Within revPBE, dimanganese boride (Mn2B) in I4/mcm is found to have an electronic density of states near the Fermi level (within about 0.2 eV) of 0.797 states/eV per atom.